First-principles data

We ran r2SCAN meta-GGA on Sr$_{2}$AgAu$_{4}$Zn$_{3}$ (space group No. 115) and found that its Ag 4d electron count per atom (filled states) is 9.9, its normalized first moment of the occupied Ag 4d projected density of states about E$_{F}$ is -4.76 eV, its Au 5d electron count per atom (filled states) is 9.8, its normalized first moment of the occupied Au 5d projected density of states about E$_{F}$ is -4.75 eV, its Zn 3d electron count per atom (filled states) is 10 and its normalized first moment of the occupied Zn 3d projected density of states about E$_{F}$ is -7.51 eV.
When V$_{2}$MnCo$_{3}$Ga$_{2}$ (space group No. 224) is calculated with r2SCAN meta-GGA, the V 3d electron count per atom (filled states) is 3.9, the normalized first moment of the occupied V 3d projected density of states about E$_{F}$ is -2.49 eV, the Mn 3d electron count per atom (filled states) is 5.9, the normalized first moment of the occupied Mn 3d projected density of states about E$_{F}$ is -2.62 eV, the Co 3d electron count per atom (filled states) is 7.9 and the normalized first moment of the occupied Co 3d projected density of states about E$_{F}$ is -2.41 eV.